DFT results

Calculations on AuScO2 in R-3m with B3LYP yield a volume per atom of 14 Å^3/atom. With LDA, we obtain for triclinic Sc2Si4O11 in P-1 (at 6 GPa) (remark: doubtful: it relaxed to a cell whose proportions differ from the given one's by over 8%) a directionally averaged hole effective mass (harmonic mean) of 2.463 m_e.